Task: estimate the DFT (LDA) result for Ge2SiC (P-4m2) (ε_[110] = +0.75%, uniaxial).
Answer: density of states within about 0.2 eV of the Fermi level 0.064 states/eV per atom, energy relative to the unstrained cell 0.339 meV/atom and uniaxial stress, positive in tension 1.130 GPa

Q: What does DFT-r2SCAN give for V3TaSi2C2 (P3m1) (in the unit cell of TaV3Ga2C2)?
A: The density of states within about 0.2 eV of the Fermi level is 0.695 states/eV per atom.

Task: estimate the vdW-DF3-opt1 result for GaCuMg4 (I422).
Answer: density of states within about 0.2 eV of the Fermi level 0.378 states/eV per atom

Q: What does DFT-PBEsol give for TiW2Si2C5 (R3m)?
A: The density of states within about 0.2 eV of the Fermi level is 0.360 states/eV per atom.